We ran HSE06 ΔSCF on r2SCAN geometries on a pair made of tin replacing hafnium and yttrium replacing hafnium in monoclinic hafnium oxide (P21/c, No. 14) (charge -1, atom: O with 1 Sn at 1.99 Å, 1 Hf at 2.08 Å and 1 Y at 2.19 Å, 2.0 Å from the defect) (remark: such values missed their lab check) and found that its O 1s binding energy shift with respect to the corresponding site in the pristine bulk is -0.39 eV and its O 1s core-level shift with respect to the site-averaged pristine bulk value is -0.65 eV.
When the reaction PH3(g) + CH3* → PH2* + CH4(g) (exchange with a surface group; the molecule's H atom bonds to the surface group's C atom, and the rest of the molecule stays on the surface) at a surface Ga atom on otherwise clean GaAs(111)A (2×2) (neighbouring As site occupied by H, cell area 1.66 nm²) is calculated with RPBE//r2SCAN+rVV10 (remark: not checked against measurements), the surface reaction barrier from the adsorbed reactant, E_act is 1.18 eV, the transition state energy with respect to the isolated reactants is 1.07 eV and the reverse activation barrier measured from the adsorbed final state is 1.69 eV.
We ran G0W0@ωB97X-D3(BJ)//ωB97X-D3(BJ) on gaseous BMe3(OH2) (name: aquatrimethylboron) and found that its IE of occupied level 1, numbered from the top with degenerate levels merged is 10.5 eV, its IE of occupied level 2, numbered from the top with degenerate levels merged is 12.5 eV, its IE of occupied level 3, numbered from the top with degenerate levels merged is 12.8 eV, its IE of occupied level 4, numbered from the top with degenerate levels merged is 13.0 eV, its IE of occupied level 5, numbered from the top with degenerate levels merged is 14.0 eV and its IE of occupied level 6, numbered from the top with degenerate levels merged is 14.5 eV.
We ran DFT (PBEsol) on the band of the scissor of NH2 bonded to Si (5 modes per cell) at the reacting site before the step Ru(dmbd)(CO)3 → Ru(dmbd)(CO)2* + CO (dmbd = 2,3-dimethylbutadiene) on β-Si3N4(0001) (NH2: 6.0 nm⁻², NH: 6.0 nm⁻²) (cell area 1.5 nm²) (remark: not checked against measurements; rough, from few k-points) and found that its per-cell infrared absorption intensity summed over x and y in the surface plane is 43 km/mol.
We ran RPBE on a pair made of aluminum replacing boron and a nitrogen-on-boron antisite in h-boron nitride (P63/mmc, No. 194) (q=+2, site symmetry C1, expt. lattice) and found that its average N–N bond length over 2 bonds to the defect N is 1.331 Å.
We ran DFT-LDA on vacancy-compensated Er-doped Pca2₁ HfO2, Er on 6.25% of cation sites and vacancies on 1.56% of O sites (on a (111) polar-phase template at 0% epitaxial strain, in its own energetically favored orientation, one Hf30Er2O63 quasirandom configuration) (remark: not checked against measurements) and found that its relative energy with respect to the ferroelectric Pca2_1 film is 0.0 meV per formula unit.
We ran PBEsol on r2SCAN geometries on W on Zr's site in amorphous Ni50Zr50 (mean over sites) (remark: not checked against measurements; a learned potential made the glass; only 2 sites gave a value) and found that its E_sub with μ_W and μ_Zr set to the bulk elements is 1.01 eV.
We ran r2SCAN meta-GGA on a Zn atom (bonded to 4 O; 3.55 Å from the defect) at an O vacancy (charge 0; the missing O was bonded to 1 Ga and 2 Zn; nearest metals Zn at 1.6 Å, Zn at 1.6 Å, Ga at 1.6 Å, Zn at 3.3 Å and Zn at 3.4 Å) in Ga-Zn-O in the amorphous phase (Ga:Zn at. ratio 1:2) (remark: such values missed their lab check; a learned potential made the glass) and found that its ⁶⁷Zn quadrupolar coupling constant C_Q is -23.4 MHz and its asymmetry parameter of the nuclear quadrupole interaction is 0.09.
We ran ωB97M-V//ωB97X-D3(BJ) on the product complex of the gas-phase ligand exchange Cu(iPr-amd) + TiCl4 → CuCl + Ti(iPr-amd)Cl3 (singlet; iPr-amd: N,N'-diisopropylacetamidinate) (remark: not checked against measurements) and found that its H(298 K) − ΣH(free reactants, 298 K) is -231.7 kJ mol⁻¹.
We ran HSE06 hybrid DFT on a Si dangling bond (backed by two Si and one O) with added Cl near the interface of Al2O3 on Si(001) (0.6 Å into the Si from interface 1, the upper (001) face of Si against Al2O3) (remark: one site in one model; the site was built around H, so may be tight; a lower structure may be missing; not checked against measurements) and found that its E_b(Cl) at constant q = 0 (vs. free Cl atom, E_b > 0 means bound) is 3.47 eV, its E_bind (isolated Cl atom reference, E_F = E_VBM(Si), > 0 if bound) is 2.89 eV, its binding energy E_b with respect to a free Cl atom (E_F at Si mid-gap, E_b > 0 if bound) is 3.45 eV and its binding energy relative to an isolated Cl atom with the Fermi level at the Si conduction band minimum (positive = bound) is 3.28 eV.
We ran HSE06+D3(BJ)//r2SCAN+rVV10 on a 6-atom Mg cluster on bare Si(100), with buckled dimers (p(2×2)) (lowest form found, unreacted with the surface) (remark: the same calculation in r2SCAN+rVV10 missed its lab check; the program warned about an electronic state) and found that its average energy per atom needed to remove all atoms of the cluster from the surface to vacuum as free atoms is 2.10 eV and its fragmentation energy into adsorbed clusters of 4 and 2 atoms is 0.44 eV.
When (Zn, Hf) co-doped layered hexagonal AlN with 16.7% Zn and 16.7% Hf on the cation sites, layers held flat (epitaxially strained to the (0001) plane of the wurtzite phase at -3% biaxial strain, single Al32Zn8Hf8N48 SQS) is calculated with DFT (PBEsol) (remark: the same calculation in HSE06 missed its lab check), the calculated bandgap energy (counting any defect levels) is 1.95 eV.
We ran HSE06 on r2SCAN geometries on an O atom (bonded to 3 Ga; to 4 Ga without the defect; 1.68 Å from the defect) at an O vacancy (charge +2; the missing O was bonded to 3 Ga; nearest metals Ga at 1.9 Å, Ga at 2.2 Å, Ga at 2.6 Å, In at 2.8 Å and Ga at 3.1 Å) in In-Ga-O in the amorphous phase (In:Ga at. ratio 1:2) (remark: such values missed their lab check; a learned potential made the glass; includes a lasting rearrangement of the glass) and found that its oxygen-17 quadrupolar coupling C_Q is 6.14 MHz.
We ran DD-r2SCAN on niobium replacing indium in zinc-blende indium phosphide (F-43m, No. 216) (spin-polarized, total moment 1 μB at charge state +1 and 2 μB at charge state 0) (remark: such barriers missed their lab check, and real ones can be far lower) and found that its classical thermal barrier for electron capture from the 1D configuration-coordinate model, starting charge state +1 is 0.96 eV, its Marcus barrier for electron capture in charge state +1 is 0.90 eV and its nonradiative hole capture barrier in the Marcus approximation, charge state 0 before capture is 0.42 eV.
We ran r2SCAN on r2SCAN+rVV10 geometries on a Cl atom (bonded to 3 W of the surface) of the adsorbed product of the step MoO2Cl2 → MoO2Cl* + Cl* on W(110) with one threefold-site O atom per two top-layer W atoms (2×1 periodicity) (0.88 nm⁻² coverage) (remark: the product may have lower forms) and found that its initial-state Bader charge of Cl (no core hole) is -0.54 e, its Bader charge on Cl in the core-hole state, including the charge of the hole is -0.03 e and its core-hole-induced increase in the adsorbate's Bader electron count (overestimates CT) is 0.55.
We ran harmonic transition-state theory on optB88-vdW//rev-vdW-DF2 on Cl transfer to the surface (WO2Cl2* → WO2Cl* + Cl*) on the Si-terminated (112) slab of tetragonal WSi2 with a preadsorbed W layer of 18.5 atoms nm⁻² (surface cell area 1.24 nm²) (remark: the same calculation in rev-vdW-DF2 missed its lab check on clean surfaces' barriers; the surface itself rearranges; the layer is metastable; may be too fast, as any rise to the separated fragments isn't counted) and found that its log10 of the reactive sticking probability at 300 °C is 0.0.
We ran r2SCAN meta-GGA on C on O's site next to F on O's site in alpha-Al2O3 (R-3c) (charge -3) (remark: leaves out electrons in basins with no nucleus) and found that its Bader charge of one Al atom 0.7 Å from the defect center is 2.22 e, its Bader charge of one Al atom 2.0 Å from the defect center is 2.47 e, its Bader charge of one O atom 2.1 Å from the defect center is -1.69 e, its Bader charge of one Al atom 2.5 Å from the defect center is 2.30 e, its mean QTAIM charge q(O) of 2 atoms 2.6 Å from the centre of the defect is -1.69 e and its Bader charge of one Al atom 2.6 Å from the defect center is 2.44 e.
We ran PW6B95-D3(BJ)//ωB97X-D3(BJ) on the gas-phase ligand exchange ScCp2Cl + SiH3N(CH3)2 → Sc(N(CH3)2)Cp2 + SiH3Cl (remark: not checked against measurements) and found that its H(products) − H(reactants) at 298 K is 87.6 kJ mol⁻¹.
When the etch step (*Ge)2(*GeBr)GeBr + MeOH(g) → (*Ge)2(*GeBr)Ge(OCH3) + HBr(g) (MeOH replacing Br) on Ge(100)(2×1) with two Br atoms per dimer (one on each Ge) (1.28 nm² surface cell) is calculated with r2SCAN+rVV10 (remark: not checked against measurements), the adsorption energy ΔE_ads of the unreacted species (more negative = more strongly bound) is -0.23 eV, the reaction energy ΔE_r (free reactants → free products) is 0.65 eV, the final-state energy relative to the separated reactants (products still adsorbed) is 0.39 eV and the desorption energy E_des of the volatile product is 0.26 eV.
We ran r2SCAN meta-GGA on Hf on In's site next to interstitial F in InGaZnO4 (P2/m) (with its cations ordered, on the In site with 6 O neighbours at a mean 2.19 Å, net spin 0 μB at charge +2 and 1 μB at charge +1) (remark: the same atoms are lower as another defect; a lower electronic state was found; one charge would lose its carrier to a band; one vibration describes it poorly; such values missed their lab check) and found that its S_HR in charge state +2, from the geometry of charge state +1 is 10, its effective mode energy in charge state +2, one-dimensional +2/+1 configuration coordinate is 27 meV and its effective mode energy in charge state +1, one-dimensional +2/+1 configuration coordinate is 28 meV.
We ran PBEsol ΔSCF on r2SCAN+rVV10 geometries on a Cl atom (in Cl3Ti; bonded to Ti, and to Ti of the surface; one of 3 alike) of the adsorbed product of the step TiCl4 → TiCl3* + Cl* on pristine TiN (100) facet (0.86 nm⁻² coverage) (remark: its lab check passed, but had no case like this; not fully relaxed in its magnetic state; the product may have lower forms) and found that its Cl 2p3/2 binding energy (referenced to the Fermi level, calibrated to one measured line) is 199.33 eV.
When an O atom (bonded to 1 In, 1 Ga and 2 Zn; to 1 In, 1 Ga and 1 Zn without the defect; 3.41 Å from the defect) at an O vacancy (charge 0; the missing O was bonded to 1 In, 1 Ga and 2 Zn; nearest metals In at 1.6 Å, Ga at 1.9 Å, Zn at 2.1 Å, Zn at 2.1 Å and Zn at 3.5 Å) in amorphous mixed oxide of indium, gallium and zinc in the atomic proportions 1:3:6 is calculated with r2SCAN meta-GGA (remark: such values missed their lab check; a learned potential made the glass), the oxygen-17 quadrupolar coupling C_Q is 3.57 MHz and the asymmetry parameter of the nuclear quadrupole interaction is 0.55.
When the gas-phase reaction AlMeCl2(C2H4) → AlMeCl2 + C2H4 is calculated with a collision-limit estimate on ωB97M(2)//PBE0-D3(BJ) (remark: not checked against measurements), the log10(k∞,max/s⁻¹) at 200 °C is 13.0.
We ran BEEF-vdW on rev-vdW-DF2 geometries on an ordered monolayer of the silanetriol C4H12O3Si (O-H* + R-Si(OH)3 → O-Si(OH)2R* + H2O, R = butyl) on hydroxylated rutile SnO2(110), with 4.7 terminal OH and 4.7 bridging OH per nm² (remark: this kind of calculation missed its lab check; sensitive to the slab's thickness; the silanes aren't cross-linked; at one density or more, includes a rearrangement of the surface) and found that its energetically most favourable coverage on a per-molecule basis, of 3.11 and 4.66 is 3.11 molecules/nm².